Relaxed structures from a DFT study of O on N's site near the interface of SiO2 on Si3N4

They can include metastable forms and reference structures, such as a clean host or a free molecule. Learned potentials proposed many of the starting structures, and made any amorphous part.

A periodic cell (H22N161O151Si194, net moment 1 μB), relaxed in HSE06:
528
Lattice="11.3 11.3 0 -11.3 11.3 0 0.0291 0.0511 25.4063" pbc="T T T"
O -4.973 10.151 0.143
Si -4.408 8.632 0.247
Si 6.895 8.633 0.235
Si 3.286 9.684 0.154
O 6.399 10.169 0.184
N 1.835 6.494 0.348
Si -8.068 9.74 0.307
O -0.767 10.6 0.34
O 10.502 10.581 0.32
O -2.245 5.92 0.352
O -2.274 17.199 0.352
N 1.817 17.775 0.362
N -0.555 19.164 0.441
N -0.536 7.901 0.46
O 3.958 11.116 0.529
Si -1.652 2.255 0.676
N 4.239 8.362 0.749
Si -1.627 13.551 0.721
O 5.03 5.917 0.767
N -7.089 8.382 0.808
O 5.013 17.244 0.799
O -0.21 2.96 0.946
N 1.772 9.311 0.852
N 1.694 20.575 0.878
O -0.178 14.249 0.978
Si 1.157 2.032 1.063
N -7.501 11.154 1.088
Si 1.196 13.329 1.089
Si -5.151 16.085 1.074
Si 6.149 16.129 1.088
Si 5.453 10.977 1.187
N -2.988 3.106 1.255
Si 3.496 3.823 1.323
Si -5.77 10.912 1.289
N -2.966 14.392 1.308
Si 3.503 15.145 1.348
Si -1.258 6.638 1.414
Si -1.278 17.915 1.408
N -5.001 12.332 1.635
N 6.218 12.38 1.603
O -8.733 13.838 1.675
O 2.619 13.823 1.693
N -6.191 14.804 1.716
N -4.657 7.972 1.831
N 6.637 7.967 1.823
N 9.253 12.174 1.803
N 5.115 14.859 1.751
Si -0.631 11.133 1.902
Si 10.617 11.134 1.875
N -1.999 12.17 1.852
N -0.061 5.534 2.006
Si 1.564 6.145 1.967
Si 7.761 12.908 2.027
N -0.086 16.812 2.015
Si 1.534 17.439 1.981
Si -3.493 12.894 2.093
N 0.67 0.892 2.213
N 0.724 12.182 2.236
N 2.738 4.959 2.328
Si 5.038 8.413 2.311
N -4.148 5.297 2.421
Si -6.253 8.422 2.374
N 2.717 16.262 2.354
N -4.174 16.58 2.421
Si 1.42 9.237 2.579
N 5.123 10.094 2.632
Si 1.312 20.504 2.572
Si -5.76 13.455 2.726
Si 5.544 13.503 2.745
Si -3.228 3.899 2.774
N -6.084 10.06 2.803
Si -3.248 15.196 2.81
N -0.312 21.08 2.847
N -2.127 7.128 2.897
H -0.907 9.043 2.944
N -0.219 9.781 2.854
Si -7.531 11.026 2.883
Si -3.901 18.219 2.947
N -2.147 18.411 2.891
H -1.019 20.359 2.935
Si -3.882 6.936 2.954
N 1.539 7.56 3.068
N 1.479 18.854 3.083
N -4.207 13.851 3.419
N 7.122 13.855 3.384
Si -0.299 4.636 3.453
H 3.478 7.207 3.507
N -8.91 10.195 3.507
Si -0.308 15.919 3.468
H 3.623 18.206 3.473
N 2.47 10.153 3.608
N -6.981 12.571 3.632
N 0.888 3.433 3.734
N -1.789 3.867 3.726
N -6.886 7.492 3.685
N 4.412 7.551 3.669
Si 4.087 10.874 3.71
N 4.43 12.628 3.739
Si 0.707 1.703 3.825
Si 2.396 4.244 3.838
Si 0.741 12.989 3.848
N 0.89 14.724 3.751
N -1.797 15.153 3.754
Si 2.386 15.546 3.87
H -1.582 1.863 4.083
H -1.528 13.215 4.111
N -0.838 1.288 4.442
Si -1.633 6.735 4.535
N -0.814 12.591 4.454
Si -1.647 18.021 4.528
N -0.127 6.016 4.636
N -4.467 7.384 4.577
N 6.807 7.382 4.564
N -0.139 17.305 4.649
N 2.421 5.67 4.72
Si 1.355 6.925 4.721
N 2.417 16.98 4.74
Si 1.343 18.229 4.73
N -9.339 12.447 4.894
N 1.986 12.443 4.932
N 3.438 3.526 4.988
N 3.421 14.839 5.031
N -2.845 5.57 5.111
Si 5.223 7.217 5.147
Si -9.406 10.723 5.093
Si -7.773 13.164 5.099
N -2.874 16.862 5.098
Si -6.05 7.211 5.157
Si 1.88 10.712 5.152
Si 3.546 13.182 5.166
H -3.866 13.758 5.205
H 7.412 13.776 5.189
Si -2.266 4.028 5.443
Si -2.273 15.335 5.466
N 0.303 10.435 5.697
N 0.325 21.713 5.663
N -2.031 7.795 5.844
Si -1.025 11.632 5.794
Si 10.279 11.608 5.771
N -2.052 19.086 5.832
Si -3.506 6.858 5.92
Si -3.53 18.156 5.906
Si 3.304 4.988 5.953
N 4.859 5.673 6.011
N -3.228 14.015 5.967
N 8.051 14.03 5.95
Si 3.308 16.306 5.976
N 4.873 16.973 6.021
N 1.857 7.68 6.218
N -8.228 10.145 6.232
N 1.856 19.005 6.218
N -2.387 10.699 6.279
N 8.911 10.686 6.265
H -0.44 4.99 6.36
N 2.981 10.128 6.376
H -5.747 10.672 6.423
H 5.505 10.659 6.444
H -0.48 16.345 6.392
N 5.04 8.28 6.547
N -1.118 4.292 6.64
N -6.235 8.279 6.551
N -7.126 12.833 6.678
N 4.163 12.842 6.742
N -1.151 15.643 6.676
Si -7.943 8.527 6.796
Si 3.333 8.511 6.838
Si -2.006 9.101 6.891
Si -2.02 20.388 6.885
Si -7.021 11.132 6.966
Si 4.239 11.131 6.999
N -0.573 0.845 7.309
N -0.588 12.174 7.336
N 2.274 5.154 7.362
N -4.292 6.561 7.393
Si 0.342 10.663 7.403
N 2.286 16.48 7.385
Si -5.514 16.574 7.421
Si 5.798 16.578 7.431
N -4.311 17.861 7.381
Si 0.349 21.933 7.37
Si 7.462 13.791 7.543
Si -3.835 13.796 7.553
N -5.243 14.846 7.637
Si 1.822 6.773 7.743
N -3.608 9.17 7.737
N 7.677 9.165 7.721
Si 7.967 10.899 7.74
N 6.062 14.849 7.66
Si 1.832 18.102 7.748
Si -4.971 8.141 7.847
Si 6.312 8.139 7.84
Si -3.325 10.905 7.751
N -4.51 12.177 7.916
N 6.786 12.174 7.916
N -0.552 20.581 7.94
N -0.551 9.297 7.957
N -9.673 11.501 8.131
Si -6.625 13.846 8.08
Si 4.675 13.862 8.12
Si -1.047 3.786 8.233
N 1.608 11.541 8.173
N 0.584 3.148 8.269
N 3.158 7.659 8.343
N 0.575 14.483 8.279
Si -1.061 15.118 8.261
N 3.169 19 8.327
Si 0.529 1.486 8.404
Si 0.513 12.822 8.428
N -2.374 2.707 8.492
N -2.385 14.035 8.52
Si 1.954 4.055 8.624
Si 1.954 15.377 8.643
N -7.09 10.846 8.693
N 4.2 10.852 8.731
N 4.91 5.533 8.848
N 4.911 16.851 8.848
N 0.571 6.947 8.932
N -8.037 14.382 8.875
N 3.262 14.404 8.908
N 0.582 18.255 8.941
N -2.431 11.178 9.192
N 8.871 11.155 9.176
Si -5.642 11.674 9.231
Si 5.652 11.677 9.243
Si 0.235 8.603 9.294
Si 0.23 19.907 9.293
Si 4.302 7 9.446
Si -8.712 10.968 9.424
Si 2.578 10.981 9.447
Si 4.302 18.321 9.438
N 5.612 8.142 9.456
N -5.678 8.151 9.459
N -1.081 4.85 9.577
Si -1.905 12.775 9.59
Si 9.405 12.751 9.568
N -1.091 16.18 9.604
H -6.013 16.267 9.598
H 5.28 16.293 9.607
N -6.209 13.161 9.702
N 5.09 13.165 9.73
N 1.683 9.55 9.86
N 1.683 20.849 9.856
N -0.216 1.254 9.96
N -0.227 12.595 9.985
H -1.931 4.827 10.119
N 1.708 4.833 10.152
Si 0.24 5.736 10.193
H -1.923 16.128 10.172
N 1.703 16.143 10.174
Si 0.244 17.052 10.209
N 6.464 10.646 10.29
N -4.838 10.655 10.295
Si -7.74 13.593 10.408
Si 3.555 13.601 10.433
Si -3.256 11.19 10.68
Si 8.048 11.174 10.666
N -8.897 12.291 10.657
N 2.396 12.302 10.686
Si -5.428 9.142 10.838
Si 5.864 9.137 10.834
N -0.4 8.677 10.886
N -0.4 19.983 10.886
N 3.87 6.481 11.037
H -2.507 7.036 11.032
N -2.872 12.885 10.988
N 8.438 12.871 10.964
N 3.867 17.794 11.03
H -2.503 18.341 11.04
Si 2.924 5.016 11.343
Si 0.647 0.851 11.36
Si 0.641 12.167 11.376
Si 2.926 16.327 11.354
Si 1.166 9.21 11.457
Si 1.172 20.509 11.455
N -7.636 14.77 11.704
N 3.658 14.78 11.724
N -0.138 6.246 11.828
Si -1.332 7.533 11.76
N -0.132 17.561 11.845
Si -1.33 18.842 11.767
O -4.245 8.749 11.914
O 7.047 8.741 11.911
N -6.823 9.169 11.908
N 4.472 9.164 11.908
N -2.593 10.763 12.23
N 8.702 10.755 12.222
Si -7.533 7.637 12.312
Si 3.762 7.631 12.312
N -10.347 10.672 12.266
N 0.938 10.675 12.267
N 2.034 8.009 12.385
N 2.04 19.318 12.393
Si -2.221 12.474 12.494
Si 9.078 12.467 12.476
N -0.516 1.582 12.58
N -0.518 12.895 12.602
O 2.225 5.411 12.768
O 2.237 16.727 12.783
Si 1.148 6.611 12.918
O -5.704 16.036 12.936
O 5.601 16.035 12.934
Si 1.154 17.923 12.934
Si -3.857 9.939 12.995
Si 7.437 9.933 12.991
N -5.207 11.061 13.029
N 6.087 11.056 13.024
Si -6.778 14.829 13.247
N -1.692 8.162 13.311
Si -6.68 10.237 13.308
Si 4.613 10.234 13.306
Si 4.522 14.835 13.26
N -1.696 19.469 13.316
H -1.124 8.979 13.508
O -8.028 11.117 13.507
O 3.265 11.115 13.504
H -1.128 20.284 13.52
O -5.893 13.539 13.587
O 5.4 13.536 13.588
N -6.641 7.053 13.746
O -3.26 12.94 13.677
O 8.032 12.941 13.65
N 4.648 7.051 13.753
Si -9.587 10.739 13.784
Si 1.704 10.745 13.783
Si -5.29 5.961 13.907
O -3.845 6.751 13.88
Si 6.505 12.442 13.942
Si -5.298 17.262 13.912
O -3.851 18.052 13.888
Si -4.791 12.444 13.953
Si 0.108 1.863 14.122
Si 0.118 13.181 14.138
O 1.159 3.078 14.199
O 1.185 14.383 14.203
O 0.833 6.88 14.496
Si -2.89 7.939 14.51
O 0.839 18.19 14.512
Si -2.893 19.239 14.515
O 3.583 3.724 14.6
N -3.727 9.441 14.642
N 7.568 9.44 14.641
O -10.362 11.862 14.608
O 0.936 11.868 14.616
O 3.597 15.033 14.623
O 1.515 9.423 14.657
O 1.527 20.726 14.674
N -6.445 9.543 14.891
N 4.848 9.544 14.892
O -1.07 2.099 15.178
Si -6.775 7.916 15.237
Si 4.511 7.918 15.242
O -1.041 13.453 15.206
O -5.098 5.16 15.313
O -5.108 16.465 15.322
Si 2.233 3.281 15.409
Si 1.522 8.021 15.437
Si 2.243 14.588 15.426
O -4.907 11.829 15.464
O 6.395 11.83 15.456
Si 1.54 19.323 15.455
Si -5.009 10.19 15.622
Si 6.286 10.192 15.619
O 3.039 7.634 15.824
O 3.057 18.926 15.824
O -2.195 7.755 15.952
O -2.187 19.053 15.953
O -8.879 13.171 16.24
O -5.663 7.394 16.324
O 5.62 7.397 16.332
O 2.422 13.173 16.253
O 1.522 4.358 16.441
O 1.526 15.661 16.461
Si -4.967 5.963 16.705
Si -4.975 17.271 16.712
Si -1.069 1.958 16.778
O -0.793 5.802 16.825
O 0.795 8.251 16.85
Si -1.05 13.277 16.803
O -0.802 17.086 16.839
O 0.836 19.538 16.882
Si -2.004 6.786 17.227
O -5.135 9.961 17.234
O 6.163 9.968 17.232
O -2.536 12.823 17.167
O 8.753 12.804 17.171
Si -2.003 18.087 17.233
O 0.094 0.965 17.271
O -3.476 6.09 17.328
O 0.096 12.256 17.277
O -3.483 17.406 17.333
Si 0.195 4.646 17.37
Si -9.601 12.194 17.369
Si 1.701 12.188 17.378
Si 0.209 15.958 17.404
O -0.759 3.363 17.464
O -9.324 10.573 17.483
O 1.97 10.565 17.484
O -0.719 14.656 17.535
O -5.825 16.421 17.747
O 5.476 16.414 17.736
Si 1.216 9.236 18.078
Si 1.235 20.548 18.099
O -6.603 14.086 18.389
O 4.695 14.084 18.39
Si -3.317 13.077 18.545
O -1.65 7.506 18.648
Si -5.456 10.764 18.611
Si 5.844 10.76 18.615
Si 7.981 13.074 18.553
O -4.009 14.541 18.569
O 7.288 14.538 18.58
O -1.637 18.811 18.649
O -4.456 11.994 18.711
O 6.842 11.992 18.726
O -9.023 12.867 18.726
O 2.278 12.857 18.737
Si -5.48 15.201 18.732
Si 5.817 15.203 18.733
O -0.189 20.991 18.735
O -0.193 9.675 18.751
O -6.91 11.455 18.75
O 4.391 11.451 18.763
O 0.576 5.019 18.877
O 0.597 16.378 18.9
O 2.105 8.346 19.129
Si -7.461 12.932 19.132
Si 3.841 12.931 19.14
O 2.115 19.698 19.192
Si -1.33 8.832 19.54
Si -1.312 20.141 19.537
O -2.247 12.8 19.713
O 9.055 12.797 19.719
O -2.74 9.582 19.757
O 8.576 9.583 19.758
O -5.262 9.833 19.928
O 6.048 9.818 19.923
O 3.846 6.512 20.161
O -5.522 15.908 20.177
O 5.765 15.927 20.169
O 3.859 17.864 20.216
Si 2.503 7.405 20.404
Si 0.727 4.919 20.474
Si 0.758 16.26 20.499
Si 2.524 18.767 20.476
O 1.837 3.774 20.725
O -7.375 13.383 20.678
O 3.935 13.393 20.683
O 1.865 15.105 20.727
Si -3.925 9.841 20.848
Si 7.385 9.829 20.842
O 1.305 6.394 20.862
O 1.334 17.732 20.914
O -0.694 20.035 21.046
Si 4.855 5.594 21.062
O -0.738 8.715 21.058
Si 4.863 16.909 21.08
Si -2.323 12.281 21.242
Si 8.974 12.275 21.247
O -0.655 4.514 21.271
O -0.62 15.83 21.294
Si 3.139 3.223 21.507
O -3.629 11.321 21.491
O 7.673 11.306 21.494
Si 3.155 14.535 21.515
O -1.059 11.343 21.599
O 10.245 11.348 21.609
O 2.851 8.376 21.652
O 2.889 19.749 21.722
O 4.003 4.526 21.939
O -5.484 6.525 21.984
O 5.791 6.533 21.962
O -4.021 8.708 22.001
O 7.3 8.685 21.984
O -2.307 13.691 22.042
O 4.021 15.833 21.957
Si -0.478 9.933 22.127
O 8.967 13.684 22.05
Si -0.454 21.243 22.132
O 1.11 10.204 22.313
O -10.176 10.248 22.36
Si -1.259 3.537 22.457
Si -1.229 14.836 22.463
O -8.628 13.761 22.826
O 2.685 13.764 22.829
Si -4.471 7.404 22.874
Si 6.833 7.385 22.852
Si 2.158 9.12 22.885
O -0.006 2.686 22.996
Si -9.102 9.202 22.965
O 0.015 13.976 23.01
O -3.185 6.499 23.28
O -3.204 17.748 23.255
O -1.161 9.473 23.512
O -1.152 20.745 23.496
Si 1.413 2.943 23.684
O -1.969 4.328 23.682
Si 1.433 14.241 23.697
O -1.943 15.614 23.693
O 1.458 4.621 23.759
O 1.251 8.114 23.783
O 1.476 15.918 23.765
O 1.294 19.442 23.801
O 3.244 9.704 23.93
O 3.697 6.525 23.988
O 3.693 17.847 24.017
O -8.075 9.834 24.06
Si -2.943 5.377 24.437
N -5.166 7.795 24.393
N 6.146 7.791 24.37
Si -2.947 16.646 24.43
Si 2.554 5.504 24.584
Si 2.561 16.807 24.598
H -1.723 1.817 24.711
H -1.708 13.123 24.753
O 1.499 1.889 24.911
O 1.532 13.195 24.932
O -4.359 4.799 25.025
O -4.352 16.042 25.016
Si 4.747 7.141 25.092
Si -6.576 7.179 25.135
Si -1.315 9.284 25.104
Si -1.321 20.554 25.086
O 3.366 4.235 25.184
O 3.373 15.543 25.206
O 8.472 8.833 25.344
Si 1.112 8.014 25.39
O -2.83 8.888 25.38
Si 1.098 19.292 25.393
